At the r2SCAN+U level, YVF5 (C2/c) shows a V_zz(Y) of -8.80 ×10²¹ V/m², an EFG asymmetry (Y) of 0.29, a V_zz(V) of 3.40 ×10²¹ V/m², an EFG asymmetry (V) of 0.77, a magnitude of the V quadrupole coupling constant of 4.27 MHz and a highest-frequency V NQR line of 0.857 MHz.